First-principles data

Within rMS-RPBEl, Cu₆InO₈ (space group #225) (remark: doubtful: it includes the strain energy of another functional's geometry) is found to have a formation energy of -0.6 eV per atom.
Within HSE06 hybrid DFT, Ag₂Zn₂AlGaSe₆ (space group #1) is found to have a formation energy of -0.7 eV per atom.
Within DFT (PBEsol), Pd₂NiTe₆ (space group #12) is found to have a formation energy of -0.3 eV per atom.
Within r2SCAN+SOC, SrAgAl₂Si (space group #44) is found to have a formation energy of -0.3 eV per atom.
NaLiCO₃ (space group #194) was studied in HSE06 hybrid DFT, where its formation energy equals -1.7 eV per atom.
Pt2PdGe4 (space group R-3m) was studied in r2SCAN meta-GGA, where its formation energy equals -0.3 eV per atom.
Sr₂AlGeAs (space group #11) was studied in LAK (remark: doubtful: it includes the strain energy of another functional's geometry), where its formation energy equals -0.7 eV per atom.
RbCdSbBr5Cl (space group P1) was studied in PET-OMat-S (machine-learned potential), where its formation energy equals -1.2 eV per atom.
Within PET-OMat-S (machine-learned potential), Al5B2N7 (space group R3m) is found to have a formation energy of -1.1 eV per atom.
Pd2GeSi (space group P21) was studied in DFT (PBEsol), where its formation energy equals -0.4 eV per atom.
Within r2SCAN meta-GGA, Li4SSe (space group P4/mmm) is found to have a formation energy of -1.5 eV per atom.
Within HSE06 hybrid DFT, WRu₂Pt (space group #63) is found to have a formation energy of -0.3 eV per atom.
Within r2SCAN+rVV10, K₂Rb₃AuO₂Te (space group #25) (remark: doubtful: it includes the strain energy of another functional's geometry) is found to have a formation energy of -1.2 eV per atom.
K₃RbAuBr₂Cl (space group #6) was studied in rVV10 (remark: doubtful: it includes the strain energy of another functional's geometry), where its formation energy equals -1.6 eV per atom.
Within OFR2, Nb₂W₂Mo₃ (space group #12) (remark: doubtful: it includes the strain energy of another functional's geometry) is found to have a formation energy of -0.1 eV per atom.
W₃Pd (space group #223) was studied in DFT (PBEsol), where its formation energy equals 0.2 eV per atom.